With MACE-MPA-0 (machine-learned potential), we obtain for rhombohedral palladium (Pd) (R-3m) (remark: without LO-TO splitting) an ω_max(Γ) of 174 cm^-1.